According to r2SCAN+rVV10, glassy Si–C–H (60 at.% Si, 13 at.% C and 27 at.% H, ρ = 1.908 g/cm³) (remark: a learned potential made the glass; the alloy has partly unmixed; this method failed its lab check; its conductivities tend to be low) has a 600 K thermal conductivity by the Allen-Feldman (AF) method of 0.557 W/m-K. At the r2SCAN+rVV10 level, glassy Sb35Se65 (remark: a learned potential made the glass; this method failed its lab check; its conductivities tend to be low) shows a 600 K thermal conductivity by the Allen-Feldman (AF) method of 0.170 W/m-K.